DFT results

At the r²SCAN level, GaIn2Mg6 (C2/m) shows an electric field gradient V_zz at In of -4.07 ×10²¹ V/m², a η_Q(In) of 0.66, a magnitude of C_Q(In) of 76.0 MHz, a highest NQR transition frequency for In of 12.2 MHz, an electric field gradient V_zz at Ga of -2.59 ×10²¹ V/m² and a η_Q(Ga) of 0.68.

At the r²SCAN level, WCaO4 (Cmc21) shows an electric field gradient V_zz at Ca of 4.27 ×10²¹ V/m², a η_Q(Ca) of 0.37, a magnitude of C_Q(Ca) of 4.21 MHz, a highest NQR transition frequency for Ca of 0.889 MHz, an electric field gradient V_zz at W of -29.6 ×10²¹ V/m² and a η_Q(W) of 0.01.

According to r²SCAN, Ga2ZnNiBa (P4/mmm) has an electric field gradient V_zz at Ga of -14.3 ×10²¹ V/m², a η_Q(Ga) of 0.02, a magnitude of C_Q(Ga) of 59.2 MHz and a highest NQR transition frequency for Ga of 29.6 MHz.

According to r²SCAN, SnHfRh2 (I4/mmm) has an electric field gradient V_zz at Sn of 3.13 ×10²¹ V/m² and a η_Q(Sn) of 0.00.

According to r²SCAN, TiCu4In (F-43m) has an electric field gradient V_zz at Ti of 0.85 ×10²¹ V/m², a η_Q(Ti) of 0.00, a magnitude of C_Q(Ti) of 5.09 MHz, a highest NQR transition frequency for Ti of 1.09 MHz, an electric field gradient V_zz at Cu of -5.57 ×10²¹ V/m² and a η_Q(Cu) of 0.02.

According to r²SCAN, Re2ScO6 (P21/c) has an electric field gradient V_zz at Sc of 4.59 ×10²¹ V/m², a η_Q(Sc) of 0.39, a magnitude of C_Q(Sc) of 24.4 MHz, a highest NQR transition frequency for Sc of 5.16 MHz, an electric field gradient V_zz at Re of -9.67 ×10²¹ V/m² and a η_Q(Re) of 0.45.

According to r²SCAN, Sn2Pd21P6 (Fm-3m) has an electric field gradient V_zz at Sn of 0.00 ×10²¹ V/m², an electric field gradient V_zz at P of 1.92 ×10²¹ V/m² and a η_Q(P) of 0.00.

According to r2SCAN+U, CrAg2GdO4 (P-3m1) has an electric field gradient V_zz at Cr of 2.33 ×10²¹ V/m², a η_Q(Cr) of 0.00, a magnitude of C_Q(Cr) of 8.44 MHz and a highest NQR transition frequency for Cr of 4.22 MHz.